Calculations on an O atom (neighbours Ga at 1.79 Å (which has 4 O), In at 2.04 Å (5 O), In at 2.27 Å (4 O); 3.27 Å from the defect) at an O vacancy (charge 0; the missing O was bonded to 2 In and 1 Ga; nearest metals In at 1.7 Å, In at 1.9 Å, Ga at 2.0 Å, In at 3.6 Å and In at 3.8 Å) in a-InGaO (In:Ga = 2:1) (1 eV broadening, energies calibrated against the measured ZnO peak) with r2SCAN with half a core hole (remark: not checked against measurements; a learned potential made the glass) yield a peak cross-section of the O K-edge absorption (1st of 4 peaks) of 0.75 Mb, a peak cross-section of the O K-edge absorption (2nd of 4 peaks) of 0.99 Mb, a peak cross-section of the O K-edge absorption (3rd of 4 peaks) of 0.93 Mb and a peak cross-section of the O K-edge absorption (4th of 4 peaks) of 0.46 Mb.
With LAK with a full core hole on r2SCAN geometries, we obtain for an O atom (neighbours Ga at 1.83 Å (which has 4 O), Ga at 1.90 Å (5 O), Zn at 1.92 Å (4 O)) in amorphous In-Ga-Zn oxide (In:Ga:Zn = 1:2:1) (defect-free, quenched sample 5, 1 eV broadening, energy scale calibrated to ZnO's measured peak) (remark: not checked against measurements; a learned potential made the glass) a peak cross-section of the O K-edge absorption (1st of 3 peaks) of 0.89 Mb, a peak cross-section of the O K-edge absorption (2nd of 3 peaks) of 1.05 Mb and a peak cross-section of the O K-edge absorption (3rd of 3 peaks) of 0.42 Mb.
With r2SCAN with half a core hole, we obtain for an O atom (neighbours Ga at 1.90 Å (which has 4 O), Ga at 2.00 Å (5 O), Zn at 2.03 Å (4 O), Zn at 2.09 Å (4 O)) in amorphous Ga-Zn oxide (Ga:Zn = 1:2) (defect-free, quenched sample 4, 1 eV broadening, energy scale calibrated to ZnO's measured peak) (remark: not checked against measurements; a learned potential made the glass) a peak cross-section of the O K-edge absorption (1st of 3 peaks) of 1.01 Mb, a peak cross-section of the O K-edge absorption (2nd of 3 peaks) of 1.12 Mb and a peak cross-section of the O K-edge absorption (3rd of 3 peaks) of 0.96 Mb.
Calculations on an O atom (neighbours Ga at 1.79 Å (which has 4 O), Ga at 1.83 Å (4 O), Zn at 2.12 Å (5 O)) in a-GaZnO (Ga:Zn = 1:5) (non-defective cell, melt-quench realization 5, spectrum broadened by 1 eV, photon energies calibrated using the experimental ZnO peak) with LAK with a full core hole on r2SCAN geometries (remark: not checked against measurements; a learned potential made the glass) yield a peak cross-section of the O K-edge absorption (1st of 3 peaks) of 0.98 Mb, a peak cross-section of the O K-edge absorption (2nd of 3 peaks) of 0.86 Mb and a peak cross-section of the O K-edge absorption (3rd of 3 peaks) of 0.43 Mb.